Calculated properties

r²SCAN+rVV10 run on (101)-oriented alpha-cristobalite SiO2 with 4.9 Q3 Si-OH surface sites per nm², band of the Si-O stretch of OH bonded to Si (mixed with the motion of the slab's own bonds; one mode per cell) at the reacting site after the step O-HfCl3* + N2H4 → O-HfCl2(NHNH2)* + HCl (earlier: HfCl4 binds at O-H and loses Cl as HCl), slab model with a cell area of 1.6 nm² (remark: the product may have lower forms) finished: average bond length for the stretching mode = 1.614 Å, Cartesian harmonic force constant k coupling the two atoms along their bond = 28.3 eV/Å², contribution of the assigned motion to the band = 78 %
rev-vdW-DF2 run on H/Ge(100)-(2×1) at 1 ML coverage (one H on each dimerized Ge), band of the C-H stretch of CH3 bonded to N (the lower in wavenumber of 2 such; 2 modes per cell) at the reacting site after the step Ge-H* + SiMe3(NMe2) → Ge-NMe2* + SiHMe3, slab model with a cell area of 1.3 nm² (remark: the product may have lower forms) finished: average bond length for the stretching mode = 1.113 Å
rev-vdW-DF2 run on Si0.5Ge0.5(100)-(2×1), with one H on each dimer atom, band of the Mo-Si stretch of Si bonded to two Ge, Mo and Si (mixed with the motion of the slab's own bonds; one mode per cell) at the reacting site after the step Si-H* + MoO2Cl2 → Si-MoO2Cl* + HCl, 1.2 nm² cell (remark: one random arrangement of the alloy; the product may have lower forms) finished: average bond length for the stretching mode = 2.541 Å
DFT-PBEsol run on otherwise clean Si(001)-2×1, band of the Si-H stretch of SiH bonded to three Si (one mode per cell) at the reacting site after the step SiH2* → SiH* + H* (bridging neighbouring atoms of two dimers in one row (Si and Ge)), 2.4 nm² cell (remark: the product may have lower forms) finished: average bond length for the stretching mode = 1.507 Å
rev-vdW-DF2 run on α-Al2O3(0001) (hydroxylated, bridging OH: 15.3 nm⁻²), band of the O-H stretch of OH bonded to two Al (the higher in wavenumber of 2 such; one mode per cell) at the reacting site before the step O-H* + SiH3(NSi2H6) → O-SiH3* + disilazane, slab model with a cell area of 1.4 nm² finished: average bond length for the stretching mode = 0.968 Å
rev-vdW-DF2 run on β-Si3N4(0001) surface terminated with 6.0 NH2 and 6.0 NH per nm², band of the antisymmetric Si-H stretch of SiH2 bonded to I and N (one mode per cell) at the reacting site after the step N-H* + SiH2I2 → N-SiH2I* + HI, slab model with a cell area of 1.5 nm² (remark: the product may have lower forms) finished: average bond length for the stretching mode = 1.490 Å
r²SCAN+rVV10 run on 4H-SiC(0001), with one H on each top Si atom, band of the symmetric Mo-O stretch of O bonded to Mo (one mode per cell) at the reacting site after the step Si-H* + MoO2Cl2 → Si-MoO2Cl* + HCl, 1.0 nm² cell (remark: the product may have lower forms) finished: average bond length for the stretching mode = 1.680 Å, Cartesian harmonic force constant k coupling the two atoms along their bond = 50.2 eV/Å²
rev-vdW-DF2 run on AlN(10-10) passivated with one NH2 group on every outermost Al and one H atom on every outermost N, band of the C-H stretch of CH3 bonded to N (the 2nd highest in wavenumber of 3 such; 2 modes per cell) at the reacting site after the step N-H* + Hf(NEtMe)4 → N-Hf(NEtMe)3* + HNEtMe, slab model with a cell area of 0.9 nm² (remark: the product may have lower forms) finished: average bond length for the stretching mode = 1.110 Å
rev-vdW-DF2 run on clean Si0.25Ge0.75(001)-2×1, band of the antisymmetric Ge-H stretch of GeH3 bonded to Si (one mode per cell) at the reacting site after the step GeH4(g) → GeH3* + H* (at the two atoms of one dimer (bare Si and bare Si)), 2.5 nm² cell (remark: the product may have lower forms) finished: average bond length for the stretching mode = 1.542 Å
DFT-PBEsol run on hydroxylated MgO(111), with 13.1 bridging OH per nm², band of the O-H stretch of weakly hydrogen-bonded OH bonded to three Mg (3 modes per cell) at the reacting site after the step O-H* + HfCl4 → O-HfCl3* + HCl, slab model with a cell area of 0.9 nm² (remark: the product may have lower forms) finished: average bond length for the stretching mode = 0.978 Å
DFT-PBEsol run on hydroxylated monoclinic HfO2(-111), with 2.3 terminal OH and 2.3 bridging OH per nm², band of the Hf-O stretch of OH bonded to Hf (one mode per cell) at the reacting site before the step (O)2HfCl2* + H2O → (O)2HfCl(OH)* + HCl (earlier: HfCl4 binds at O-H and loses Cl as HCl, then the grafted group loses Cl as HCl to another O-H), 1.3 nm² cell finished: average bond length for the stretching mode = 2.006 Å
r²SCAN+rVV10 run on bare (0001)-oriented Ru, band of the B-F stretch of F bonded to B and Ru (one mode per cell) at the reacting site before the step F* + BF2* → BF3 (earlier: BF3 dissociates at its bond to F), slab model with a cell area of 1.0 nm² finished: average bond length for the stretching mode = 1.381 Å, Cartesian harmonic force constant k coupling the two atoms along their bond = 21.1 eV/Å², contribution of the assigned motion to the band = 75 %